First-principles data

hexagonal HfB2 (uniaxially strained by -3% along [11-20]) was studied in hybrid DFT (HSE06), where its DOS within ~0.2 eV of E_F equals 0.083 states/eV per atom, its E_strained − E_unstrained equals 17.79 meV atom⁻¹ and its uniaxial stress σ (positive in tension) equals -19.74 GPa.
Within DFT (LDA), La2PdCu (space group Amm2, No. 38) is found to have a DOS within ~0.2 eV of E_F of 1.031 states/eV per atom and an average band velocity magnitude at E_F of 2.999 10⁵ m/s.
Within DFT-PBEsol, PdBaAs (space group P-6m2, No. 187) is found to have a DOS within ~0.2 eV of E_F of 0.685 states/eV per atom, an average band velocity magnitude at E_F of 4.110 10⁵ m/s, a VRH shear modulus G of 26.40 GPa, an E_VRH of 70.13 GPa, a C11 of 121.4 GPa and a C12 of 74.87 GPa.
Nb2NiSi2 (space group P4/mbm) was studied in r²SCAN+rVV10, where its DOS within ~0.2 eV of E_F equals 0.555 states/eV per atom.
Zr3C2 (space group R-3m, No. 166) (with the lattice vectors of Ta3C2) was studied in LDA (VWN), where its DOS within ~0.2 eV of E_F equals 0.429 states/eV per atom.
Zr4NiPd (space group I422, No. 97) was studied in DFT-PBEsol, where its DOS within ~0.2 eV of E_F equals 1.111 states/eV per atom, its VRH shear modulus G equals 22.02 GPa, its E_VRH equals 62.60 GPa, its C11 equals 178.8 GPa, its C12 equals 134.0 GPa and its C13 equals 96.15 GPa.
Ti3CN2 (space group Cm, No. 8) was studied in DFT-PBEsol, where its DOS within ~0.2 eV of E_F equals 0.813 states/eV per atom, its VRH shear modulus G equals 118.1 GPa, its E_VRH equals 307.4 GPa, its directionally averaged bare plasma frequency equals 3.147 eV, its (ρλ)_avg over directions equals 11.57 10⁻¹⁶ Ω m² and its Poisson's ratio (Voigt–Reuss–Hill average) equals 0.301.
Within DFT (r2SCAN), Hf2TiN2 (space group R-3m, No. 166) (with the lattice vectors of Hf2ZrN2) is found to have a DOS within ~0.2 eV of E_F of 0.445 states/eV per atom, a directionally averaged bare plasma frequency of 2.557 eV, an intraband plasma energy for polarisation parallel to the basal plane of 2.202 eV, an intraband plasma energy for polarisation parallel to the c axis of 3.149 eV, a (ρλ)_avg over directions of 26.43 10⁻¹⁶ Ω m² and a basal-plane ρλ of 32.29 10⁻¹⁶ Ω m².